| crystal | system | theory | remark | Bader charge of the Hf atom [e] | total Bader charge of the ligands [e] | outward displacement of the Hf atom [Å] | length of the Hf atom's shortest bond to the surface [Å] | number of the Hf atom's remaining bonds to the surface |
|---|---|---|---|---|---|---|---|---|
| chlorine-terminated m-HfO2(-111) with a Cl surface density of 9.2 nm⁻² | top Hf atom (originally bonded to 4 O and 3 Cl) carrying 2 OCH3 (the surface has 2 Cl fewer), 1.31 nm² surface cell | r2SCAN+rVV10 | includes the strain of a crowded layer | 2.70 | -1.37 | -0.01 | 2.00 | 5 |
| HfF4(100) slab with one more HfF4 unit | added Hf atom (originally bonded to 6 F) carrying 2 CH3 (the surface has 2 F fewer), 1.52 nm² surface cell | r2SCAN+rVV10 | - | 2.59 | -0.97 | -0.26 | 2.11 | 5 |
| HfF4(100) | top Hf atom (originally bonded to 6 F) carrying 1 PEt3, 1.52 nm² cell | r2SCAN+rVV10 | - | 2.81 | 0.29 | 0.08 | 2.06 | 5 |